DFT results

## ZnSc2N(001) surface in Cmcm, 13.3 Å slab
MACE-MPA-0 (machine-learned potential) results
surface formation energy: 1.34 J/m^2

## NiTa2TiSi4 in Pmm2, Hf substitutional on Ti, site fraction 1/4
HSE results
D(E) averaged from about 0.4 eV below to about 0.4 eV above EF: 0.414 states/eV per atom

## AuTi6As2 in P31m, neutral Ti-on-As antisite defect, calculated in a cell of 27 atoms
r²SCAN+SOC results
D(E) averaged from about 0.4 eV below to about 0.4 eV above EF: 0.881 states/eV per atom

## In7PAs4Sb2 in R3m, neutral In-on-As antisite defect (site 4 of 4), calculated in a cell of 42 atoms
r²SCAN results
computed ε(lowest unoccupied) − ε(highest occupied): 0.000 eV

## Zr3Ti2Zn, (110) film, about 9 Å thick, with Hf for the outermost Ti
GGA-PBEsol results
WF: 4.07 eV

## Zn3Hg2Se5(100) surface in Imm2, 8.2 Å slab
HISS results
conduction band minimum below the vacuum level: 4.04 eV

## Ti5Hf5Ge6 in Amm2, neutral O interstitial, 32-atom supercell, elemental reference states
GGA-PBEsol results
formation enthalpy: -5.55 eV

## CePt2 in Fd-3m, Co substituting for Pt, 1 in 16
LDA results
D(E) averaged from about 0.4 eV below to about 0.4 eV above EF: 2.899 states/eV per atom
spin polarisation of the electronic states near the Fermi level: 30.66 %
net magnetic moment of the simulation cell (spin only): 3.264 μ_B
maximum site-projected spin moment: 0.459 μ_B

## Zn3BeS2Se2 in Cmm2, neutral S-site vacancy, calculated in a cell of 32 atoms
r²SCAN results
average outward displacement of the defect's nearest neighbors: -0.197 Å
maximum host-atom displacement Δr_max: 0.614 Å

## IrCa6Sr2 in Fm-3m
GGA-PBEsol results
atomic volume: 39.4 Å3/atom

## NbTi, (110)-oriented film, ≈10 Å thick, Nb → Al substitution at the outermost Nb sites
r²SCAN results
WF: 4.06 eV

## ReMoS3Se in P2/m
r²SCAN+D3(BJ) results
computed energy gap: 0.00 eV

## HgNiF6 in R-3, Ga substitutional on Hg, site fraction 1/4
TPSS results
remark: doubtful: it includes the strain energy of another functional's geometry
substitution energy E_sub: -4.27 eV

## Zn3Pd2Sr2(110) surface in C2/m, 11.4 Å slab
MACE-MPA-0 (machine-learned potential) results
surface formation energy: 0.83 J/m^2

## CaNiGa2 in Cmcm, (110) surface, 7.4 Å film
GGA-PBEsol results
computed energy gap: 0.00 eV

## AgCaGe2 in Pnma
LDA results
D(E) averaged from about 0.4 eV below to about 0.4 eV above EF: 0.266 states/eV per atom

## Cu3Au-type Ir3V, Zr substitutional on vanadium, doped with 25% zirconium
AM05 results
D(E) averaged from about 0.4 eV below to about 0.4 eV above EF: 0.583 states/eV per atom

## delafossite CuInO2 in R-3m, Ag substituting for In, 1 in 7
MGGAC results
net magnetic moment of the simulation cell (spin only): 1.999 μ_B
maximum site-projected spin moment: 0.492 μ_B

## Ti2Cr2C3N in R-3m, (11-20) surface, 4.4 Å film
HISS results
remark: doubtful: it includes the strain energy of another functional's geometry
surface formation energy: 3.01 J/m^2

## PtTa, (110)-oriented film, ~9 Å slab cut parallel to {11-22} of the hexagonal parent structure, with Cu occupying the outermost Pt sites
SOGGA results
WF: 4.35 eV

## In2AgAu6(100) surface in P42/mnm, 4.4 Å slab
GGA-PBEsol results
remark: doubtful
D(E) averaged from about 0.2 eV below to about 0.2 eV above EF: 0.243 states/eV per atom

## Sc6ReO12 in R-3, (10-11) surface, 11.7 Å film
HISS results
E_vac − E_VBM: 6.77 eV

## BaSrPBr in R3m, (11-20) surface, 4.5 Å film
MS0 results
E_vac − E_VBM: 3.28 eV

## Y2CsBr7 in Cmmm
GGA-PBEsol results
formation enthalpy: -2.04 eV atom⁻¹

## aluminum antimonide(100) surface in P42/mnm, 7.5 Å slab
PET-MAD-S 1.6 (machine-learned potential) results
surface formation energy: 0.23 J/m^2

## AlKSe2 in C2/c
HSE results
computed energy gap: 3.73 eV

## CoC6N6H8O2 in C2/m, neutral H-site vacancy (site 2 of 3), calculated in a cell of 46 atoms
HSEsol results
computed ε(lowest unoccupied) − ε(highest occupied): 2.134 eV
net magnetic moment of the simulation cell (spin only): 7 μ_B
maximum site-projected spin moment: 2.982 μ_B

## SrS2O6 in R3
SevenNet-0+D3(BJ) (machine-learned potential) results
C44: 5.14 GPa
Poisson's ratio νH in the Hill approximation: 0.283

## NaCs2As in P63/mmc
LDA results
remark: doubtful: it includes the strain energy of another functional's geometry
formation enthalpy: -0.37 eV atom⁻¹

## ZnGePAs in Cc, (010) surface, 11.8 Å film
WC results
conduction band minimum below the vacuum level: 4.54 eV

## strontium lanthanum gallate(100) surface in I4mm, 5.8 Å slab
r²SCAN+D3(BJ)-ATM results
remark: doubtful: it includes the strain energy of another functional's geometry
surface formation energy: 1.48 J/m^2

## MgIn2S2Te2 in C2
PBE0-1/3 results
atomic volume: 30.7 Å3/atom